Computed values

Calculations on electrons in Ca2SnO4 (Pbam) with HSE06 with spin–orbit coupling yield a Seebeck coefficient α for a doping density of 1e+18/cm³ at 600 K of -461 μV/K, a Seebeck coefficient α for a doping density of 1e+19/cm³ at 600 K of -267 μV/K and a Seebeck coefficient α for a doping density of 1e+20/cm³ at 600 K of -102 μV/K.
With r2SCAN with spin–orbit coupling, we obtain for electrons in CaInNbO5 (C2/c) a Seebeck coefficient α for a doping density of 1e+18/cm³ at 600 K of -538 μV/K, a Seebeck coefficient α for a doping density of 1e+19/cm³ at 600 K of -343 μV/K, a Seebeck coefficient α for a doping density of 1e+20/cm³ at 600 K of -169 μV/K and a Seebeck coefficient α for a doping density of 1e+21/cm³ at 600 K of -95 μV/K.
With DFT-r2SCAN, we obtain for Ce3AgSiS7 (P63) a formation energy from the elements of -1.78 eV/atom.
Calculations on picromerite (K2Mg(SO4)2·6H2O) with DFT-r2SCAN yield an average frequency weighted by the K partial VDOS of 108 cm⁻¹, an average frequency weighted by the Mg partial VDOS of 323 cm⁻¹, an average frequency weighted by the H partial VDOS of 1711 cm⁻¹, an average frequency weighted by the S partial VDOS of 672 cm⁻¹ and an average frequency weighted by the O partial VDOS of 453 cm⁻¹.
Calculations on CaZn2 (P63/mmc) with DFT-r2SCAN yield a superconducting gap parameter Δ of 0.052 meV, a London penetration depth λ_L of 50 nm, a ξ of 1800 nm, an electronic specific heat coefficient γ including electron-phonon enhancement of 4.0 mJ/(K² mol of formula units), a total DOS at the Fermi level (both spins) of 0.40 per eV per atom and a plasma frequency of 4.7 eV.
Calculations on w-boron nitride with DFT-r2SCAN yield a distance between the nearest boron and nitrogen atoms of 1.56 Å.
With HSE06 with spin–orbit coupling, we obtain for conduction electrons in matsubaraite (O22Si4Sr4Ti5) (C2/m, monoclinic) a Seebeck coefficient α for a doping density of 1e+18/cm³ at 300 K of -521 μV/K, a Seebeck coefficient α for a doping density of 1e+19/cm³ at 300 K of -323 μV/K, a Seebeck coefficient α for a doping density of 1e+20/cm³ at 300 K of -128 μV/K and a Seebeck coefficient α for a doping density of 1e+21/cm³ at 300 K of -16 μV/K.
Calculations on pyrochlore-type lanthanum zirconate with DFT-r2SCAN yield an average on-site force constant of La of 182 N/m, an average on-site force constant of Zr of 321 N/m and an average on-site force constant of O of 167 N/m.
Calculations on CrB-type CaSi (Cmcm) with DFT-r2SCAN yield a frequency of the highest phonon mode of 381 cm⁻¹, a DOS-weighted average phonon frequency ω_av of 209 cm⁻¹, a Debye characteristic temperature from the first moment of the phonon spectrum of 401 K, a widest phononic band gap of 72 cm⁻¹, a zero-point vibrational energy of 38.8 meV/atom and a c_v at 298 K of 0.668 J/g·K.
With DFT-r2SCAN, we obtain for SrRu2O6 (strontium ruthenium oxide) (P63/mcm, hexagonal) (300 K) a lattice thermal conductivity along the a axis of 8.9 W/mK, a κ_lat (b axis) of 8.9 W/mK and a lattice thermal conductivity along the c axis of 4.7 W/mK.
With DFT-r2SCAN, we obtain for F3PS4Sn3 (R3, rhombohedral) a c_v at 298 K of 0.427 J/g·K.
Calculations on AlC2KO6 (R-3, rhombohedral) (600 K) with DFT-r2SCAN yield a frequency at which the normalised accumulated lattice thermal conductivity for 100 nm crystallites reaches 50% of 99 cm⁻¹ and a frequency at which the normalised accumulated lattice thermal conductivity for 100 nm crystallites reaches 90% of 345 cm⁻¹.
With DFT-HSE06, we obtain for CaNiO12P4 (C2/c, monoclinic) an ε_∞ of 2.52, a n of 1.59, a birefringence of 0.026, a sub-gap reflectivity R of 0.052 and an optical polarizability of 18.3 Å³ per formula unit.
With DFT-r2SCAN, we obtain for LaAsO4 (I41/a) (at 300 K) a frequency at which the normalised accumulated lattice thermal conductivity for 100 nm crystallites reaches 50% of 84 cm⁻¹ and a frequency at which the normalised accumulated lattice thermal conductivity for 100 nm crystallites reaches 90% of 228 cm⁻¹.
Calculations on La2HfO5 (lanthanum hafnium oxide) (Pnma, orthorhombic) (300 K) with DFT-r2SCAN yield a frequency at which the normalised accumulated lattice thermal conductivity for 100 nm crystallites reaches 50% of 77 cm⁻¹ and a frequency at which the normalised accumulated lattice thermal conductivity for 100 nm crystallites reaches 90% of 401 cm⁻¹.
Calculations on BiRe2O6 (bismuth rhenium oxide) (C2/c, monoclinic) with r2SCAN with spin–orbit coupling (remark: The undoped crystal's own electrons and holes change the coefficient by 10 μV/K or more up to 10²¹ per cm³ at 300 K, up to 10²¹ at 600 K and up to 10²¹ at 900 K, and the second set's often at heavier doping and lower temperature too. Those values, of which some even have their sign reversed, hang on the overlap, and on giving electrons and holes the same relaxation time. r2SCAN can close a real gap. HSE06 gives these bands no gap) yield a Seebeck coeff. (intrinsic, 3rd most conductive direction, 300 K) of 0 μV/K, a Seebeck coeff. (intrinsic, 3rd most conductive direction, 600 K) of 6 μV/K and a Seebeck coeff. (intrinsic, 3rd most conductive direction, 900 K) of 9 μV/K.
Calculations on cuprostibite (dicopper antimonide) with DFT-r2SCAN yield a ħω_ph at 50% of cumulative ρ(77 K) of 11 meV.
Calculations on electrons in As2O5 (P41212) with HSE06 with spin–orbit coupling yield a Seebeck coefficient α for a doping density of 1e+18/cm³ at 900 K of -515 μV/K, a Seebeck coefficient α for a doping density of 1e+19/cm³ at 900 K of -319 μV/K and a Seebeck coefficient α for a doping density of 1e+20/cm³ at 900 K of -141 μV/K.
With DFT-r2SCAN, we obtain for MgGa4O7 (magnesium gallium oxide) (C2/c, monoclinic) a static ε_r of 13.5.
Calculations on MnPt5 (Cmmm) with DFT-r2SCAN yield a per cent change in a-axis length for a unit-cell volume change of 1 per cent of 0.30, a relative change in lattice constant b (%) for a volume expansion of 1% of 0.39 and a percentage lattice strain Δc/c at 1% volume dilatation of 0.31.
With r2SCAN with spin–orbit coupling, we obtain for holes in Rb2Au3Tl (Pmma) (remark: The undoped crystal's own electrons and holes change the coefficient by 10 μV/K or more up to 10²⁰ per cm³ at 300 K, up to 10²⁰ at 600 K and up to 10²¹ at 900 K, and the second set's often at heavier doping and lower temperature too. Those values, of which some even have their sign reversed, hang on the overlap, and on giving electrons and holes the same relaxation time. r2SCAN can close a real gap. HSE06 gives these bands no gap) a Seebeck coefficient α for a doping density of 1e+18/cm³ at 900 K of -14 μV/K, a Seebeck coefficient α for a doping density of 1e+19/cm³ at 900 K of -13 μV/K, a Seebeck coefficient α for a doping density of 1e+20/cm³ at 900 K of -8 μV/K and a Seebeck coefficient α for a doping density of 1e+21/cm³ at 900 K of 23 μV/K.
Calculations on K2Mg(H2P2O7)2·2H2O (P-1, triclinic) with DFT-r2SCAN yield a computed E_g of 6.21 eV.
With HSE06 with spin–orbit coupling, we obtain for Tl2PbZrS4 (thallium lead zirconium sulfide) (C2/c, monoclinic) an intrinsic Seebeck coefficient at 600 K of -52 μV/K and an intrinsic Seebeck coefficient at 900 K of -44 μV/K.
Calculations on InAlSb2 (indium aluminum antimonide) (R3m, rhombohedral) with DFT-r2SCAN yield a NLO coefficient d_powder of 116 pm/V, a maximum SHG coefficient d for parallel pump and harmonic polarizations of 176 pm/V and a nonlinear optical Miller delta δ_M of 0.087 pm/V.